Simulation summary

[SevenNet-0 (machine-learned potential)] MgIn₆Sn₂ [P3̄m1, #164], (0001)-oriented surface, thickness t = 9.9 Å: surface energy γ = 0.3 J/m2
[GAM] Ag₂ZnIn [I4/mmm, #139], (100)-oriented surface, thickness t = 8.3 Å (remark: doubtful: it includes the strain energy of another functional's geometry): surface energy γ = 0.7 J/m2